Calculated properties

* Cu2CdGeSe3S (space group Cm): HSE06 with spin–orbit coupling 600 K intrinsic carrier concentration 1.1e+15 per cm³, 900 K intrinsic carrier concentration 6e+16 per cm³